DFT results

Task: estimate the r2SCAN result for rhombohedral Cs$_{5}$Pb$_{3}$F$_{15}$ (No. 160).
Answer: magnetic moment per atom 0.00 μB/atom

Q: What does r2SCAN give for rhombohedral ScGaF$_{6}$ (No. 148)?
A: The magnetic moment per atom is 0.00 μB/atom.

Task: estimate the r2SCAN result for rhombohedral calcium subnitride (No. 166).
Answer: magnetic moment per atom 0.00 μB/atom

Q: What does PBE give for rhombohedral Lu$_{3}$Os$_{7}$B$_{2}$ (No. 166)?
A: The magnetic moment per atom is 0.00 μB/atom.

Task: estimate the r2SCAN result for rhombohedral Sr$_{2}$LuSbO$_{6}$ (No. 148).
Answer: magnetic moment per atom 0.00 μB/atom

Task: estimate the r2SCAN result for triclinic Na$_{3}$LiIrO$_{4}$ (No. 2).
Answer: magnetic moment per atom 0.00 μB/atom

Q: What does r2SCAN give for orthorhombic TlYI$_{4}$ (No. 60)?
A: The magnetic moment per atom is 0.00 μB/atom.

Task: estimate the r²SCAN+D4 result for BiI3-type arsenous iodide.
Answer: magnetic moment per atom 0.00 μB/atom